Simulation summary

When ZnO (10−10) with a TiN (001) overlayer is calculated with r²SCAN+rVV10 with HSE06 band edges, the φ_Bn is -0.59 eV. We ran r²SCAN+rVV10 on tetragonal YSi2 (001)/hexagonal CuScO2 (11-20) and found that its shortest interatomic distance across the interface is 1.81 Å and its interface dipole potential is 1.96 eV. We ran r²SCAN+rVV10 on the Nb (110)/1L WSi2N4 junction and found that its contact work function is 4.651 eV. We ran r²SCAN+rVV10 on IrO2 (101) with a Cu3Au (111) overlayer and found that its ideal work of separation is 2.27 J m⁻², its effective work of adhesion min(W_sep, 2γ_metal) is 2.27 J m⁻², its Young contact angle θ_Y is 67 deg and its interfacial distance is 1.79 Å. When P63/mmc La(0001) on R-3 La4Ti3O12(0001) is calculated with r²SCAN+rVV10 (remark: this method failed a lab check: work of separation), the ideal work of separation is 1.76 J m⁻². When cubic RuAl (111)/rhombohedral YOF (0001) is calculated with r²SCAN+rVV10 (remark: this method failed a lab check: work of separation), the ideal work of separation is 0.65 J m⁻². We ran r²SCAN+rVV10 with HSE06 band edges on R-3m SnSb2Te4(0001) on Fm-3m GeTe(111) and found that its band offset VBM(SnSb2Te4) − VBM(GeTe) is -0.34 eV and its band offset CBM(SnSb2Te4) − CBM(GeTe) is -0.40 eV. When F-43m BeSe(110) on P2/c GdTaO4(001) is calculated with r²SCAN+rVV10 with HSE06 band edges (remark: 4f levels left out), the band offset VBM(BeSe) − VBM(GdTaO4) is 2.53 eV and the band offset CBM(BeSe) − CBM(GdTaO4) is 0.26 eV.